M08-HX gives BaIn2Cl2Br2 in No. 12 a computed min. direct gap of 4.833 eV.
r²SCAN+D3(BJ)-ATM predicts that CdAgCsSe2 in No. 67 has a reciprocal of the direction-averaged inverse hole effective mass of 0.853 m0.
r²SCAN+D3(BJ) gives Cs2GeCl5I in No. 107 an electron effective mass of 0.50 m0.
HSE12 predicts that zinc silicon arsenide in No. 160 has an average volume per atom of 21.9 Å³/atom.